Calculated properties

- PtCo3Sn2Si2 (Pm): MS2 (remark: doubtful: it includes the strain energy of another functional's geometry) formation energy -0.16 eV per atom
- NiO7Rb4Si2 (P-1): PBE+U formation energy -2.41 eV per atom
- AuCl2Na (P4/mmm): r²SCAN formation energy -1.00 eV per atom
- As4Be2SbTa (Pmm2): MACE-MPA-0 (machine-learned potential) formation energy 0.04 eV per atom
- PdNiSn2 (Pmn21): GGA-PBE (remark: doubtful: it includes the strain energy of another functional's geometry) formation energy -0.29 eV per atom
- LaLuMgSe4 (I4mm): MACE-MPA-0 (machine-learned potential) formation energy -1.40 eV per atom
- Nb4Pb3S16Sr3 (C2/m): LDA (remark: doubtful: it includes the strain energy of another functional's geometry) formation energy -1.08 eV per atom
- Al2Mo (Fm-3m): GGA-PBE formation energy 0.44 eV per atom
- HfReS2Te2 (P3m1): PET-OMAD-S (machine-learned potential) (remark: doubtful: it includes the strain energy of another functional's geometry) formation energy -0.51 eV per atom
- CoLa2O6Sn (Fm-3m): GGA-PBEsol (remark: doubtful: it includes the strain energy of another functional's geometry) formation energy -2.25 eV per atom
- Li4NbNi3O8 (R-3m): PBE+U formation energy -2.01 eV per atom
- O4TiV (Cmmm): GGA-PBEsol formation energy -2.77 eV per atom
- stishovite (O2Si): BLYP+D4 formation energy -2.83 eV per atom [observed: formation enthalpy = -874.4 kJ/mol (stishovite, 298 K)]
- MoPtTe4 (P2/m): rev-vdW-DF2 formation energy -0.12 eV per atom
- I4SbTl (Cmmm): GGA-PBE (remark: doubtful: it includes the strain energy of another functional's geometry) formation energy -0.53 eV per atom
- Hg3NiF8 (Cmcm): PBE+U formation energy -1.84 eV per atom
- NbSnS2Se2, sheet: PET-OMat-S (machine-learned potential) formation energy -0.59 eV per atom
- AlCd2InO5 (P63/mmc): LDA (remark: doubtful: it includes the strain energy of another functional's geometry) formation energy -1.86 eV per atom
- HfSi8Ti2Zr (Amm2): r²SCAN formation energy -0.57 eV per atom
- AlIn2NSb2 (P3m1): PBE+D4 formation energy 0.06 eV per atom
- Cl2MgP2Ti2 (Cm): GGA-PBE formation energy -0.97 eV per atom
- ErCoGa5 (P4/mmm): GGA-PBE formation energy -0.45 eV per atom
- CuNi (P-6m2): GGA-PBEsol formation energy 0.03 eV per atom
- AsCaIMg (Pmm2): GGA-PBE formation energy -0.92 eV per atom